Calculated properties

willemite-II Si3N4 in I-43d, #220, biaxial ε∥ = +1.2%, (111) plane
functional: GFN1-xTB (tight binding)
effective mass of electrons: 0.78 m_e
observed: Si3N4 (amorphous): electron mass = 0.5 m_e (film, approximate value)

Bi2Te3, 2D sheet
functional: DFT (PBE)
ionization potential: 5.43 eV

Ge3Si5C5Sn3 in R3m, #160, biaxial ε∥ = +1.5%, (0001) plane
functional: DFT (PBE)
cell volume per atom: 17.1 A^3/atom

Na5LiSe6 in P-62m, #189, ε_[001] = +0.8%, uniaxial
functional: DFT (PBEsol)
theoretical electronic band gap: 0.00 eV

MgTe in P63/mmc, #194
functional: HSE06@PBE
theoretical direct gap Eg,dir: 1.308 eV
observed: MgTe (zincblende, F-43m): band gap = 3.4 eV (direct, low temperature)

LaScO3 in P3m1
functional: DFT (PBE)
directional harmonic mean hole mass ⟨1/mh*⟩⁻¹: 1.905 m_e

Au4SbAs in P4mm, #99, at the lattice parameters of Cu4SbAs
functional: DFT (PBE)
electronic DOS in a window of about ±0.2 eV centered on the Fermi energy: 0.311 states/eV per atom

Co3Ru2Si10 in I4/mmm, #139
functional: PET-OMat-S (machine-learned potential)
enthalpy of formation: -0.37 eV/atom

cubic perovskite CaNbO3 in Pm-3m, #221
functional: DFT (PBEsol)
remark: without LO-TO splitting
maximum zone-center phonon frequency (no LO-TO splitting): 662 cm⁻¹

In2Sb2SeSTe4 in Imm2
functional: DFT (PBE)
electronic DOS in a window of about ±0.2 eV centered on the Fermi energy: 0.352 states/eV per atom

TaNbP4 in Cm, #8, ε_[100] = +3.6%, uniaxial
functional: DFT (PBEsol)
distance from Nb to its farthest first-shell neighbor: 3.230 Å
⟨ε⊥⟩: -0.794 %

Sr2SnTiO6 in P4/mmm, #123
functional: PBE+rVV10L
enthalpy of formation: -2.76 eV/atom

PbGe in F-43m, #216
functional: CHGNet 0.3.0 (machine-learned potential)
cell volume per atom: 34.1 A^3/atom

VSe2, 2D sheet
functional: DFT (PBE)
remark: doubtful
a: 3.351 Å

Pd8Pb3Si in P-6m2, at 4 GPa
functional: PET-MAD-S 1.6 (machine-learned potential)
cell volume per atom: 16.8 A^3/atom

zinc-blende InP in F-43m, +1.6% uniaxial strain along [001]
functional: DFT (PBEsol)
theoretical direct gap Eg,dir: 0.496 eV
observed: unstrained InP (zincblende, F-43m): band gap = 1.34 eV (300 K, direct)

KTaO3 in Pm-3m
functional: DFT (PBEsol)
effective mass of electrons: 0.38 m_e
observed: electron mass = 0.8 m_e (perovskite, density-of-states, Seebeck coefficient)

CrNbS2Se2 in P2/m, #10, ε_[010] = +2.4%, uniaxial
functional: rev-vdW-DF2
electronic DOS in a window of about ±0.2 eV centered on the Fermi energy: 0.449 states/eV per atom
spin polarization around the Fermi energy: 21.77 %
largest local spin magnetic moment μ_spin: 2.462 μ_B
total energy per atom referenced to zero strain: 3.801 meV atom⁻¹
stress along the uniaxial loading direction (positive for tension): 2.581 GPa

Si3Ge7 in Cm
functional: optB88-vdW
enthalpy of formation: 0.02 eV/atom

GaBP2 in P-4m2
functional: PET-OMat-S (machine-learned potential)
enthalpy of formation: -0.20 eV/atom

NaBiO2 in P21/m
functional: DFT (PBEsol)
remark: doubtful: it includes the strain energy of another functional's geometry
ΔE relative to P4mm: -41.08 meV atom⁻¹

ZnNi2O4 in Fd-3m, #227, ferromagnetic
functional: DFT-LDA
magnetic moment per atom: 0.26 Bohr magnetons per atom

W3MoSe6Te2 in P3m1, +1.5% biaxial strain in the (0001) plane, other dimensions held
functional: DFT-LDA
directional harmonic mean hole mass ⟨1/mh*⟩⁻¹: 0.794 m_e

In4Ga4SSe7 in P3m1, #156
functional: DFT-LDA
theoretical direct gap Eg,dir: 0.361 eV